Calculated properties

| compound | symmetry | theory | remark | result |
|---|---|---|---|---|
| Ag2AlBO4 | P21/c, monoclinic | r2SCAN | - | formation energy per atom -1.87 eV/atom |
| CuGaO3 | Immm, orthorhombic | r2SCAN | - | volumetric mass density 5.63 g/cm3; energy above the convex hull of competing phases 170 meV per atom; cohesive energy per atom 4.24 eV/atom; D(EF) 0.09 per eV per atom |
| BiBrHg3S3Se | P63mc, hexagonal | r2SCAN+rVV10 | without LO-TO splitting | top zone-centre optical mode 321 cm⁻¹ |
| SrRu2S5 | P21 | r2SCAN | - | atomic volume 19.4 Å^3/atom |